According to r²SCAN, Li$_2$O$_3$Pd (C2/m, monoclinic) has a q$_{Bader}$(O) of -1.09 e.